Simulation summary

formula	space group	theory	result
rhombohedral Mn2CrGeSe6	R3, rhombohedral	r2SCAN	chromium site moment 2.91 μB; germanium site moment -0.04 μB
tetragonal Ni2PtZn	I-4m2, tetragonal	r2SCAN	platinum site moment 0.19 μB
monoclinic Ac2TcO6	P2_1/c, monoclinic	r2SCAN	technetium site moment 0.51 μB
Cr2Te2ICl	Pmm2	r2SCAN+rVV10	iodine site moment -0.03 μB